DFT results

At the DFT (PBE) level, Si4C3Ge (No. 8) shows a ΔHf of 0.2 eV per atom.
At the PW91 level, alpha-NaFeO2-type SrHfN2 (R-3m) (remark: doubtful: it includes the strain energy of another functional's geometry) shows a ΔHf of -1.7 eV per atom.
According to PBE+D3(BJ), a 2D sheet of TlGaSeTe (No. 164) (1L) has a ΔHf of -0.1 eV per atom.
According to PET-OMat-S+D3(BJ) (machine-learned potential), BiSb3S3Te3 (Cm) has a ΔHf of -0.2 eV per atom.
At the DFT-LDA level, Sc3In2Ga3 (P-6m2) shows a ΔHf of -0.4 eV per atom.
According to DFT (r2SCAN), Co3NiO6 (No. 146) (remark: doubtful: it includes the strain energy of another functional's geometry) has a ΔHf of -1.3 eV per atom.
At the RPBE level, SnSi2O6 (No. 21) shows a ΔHf of -2.1 eV per atom.
According to PET-OMAD-S (machine-learned potential), Mg6Se2STe3 (No. 189) has a ΔHf of -1.0 eV per atom.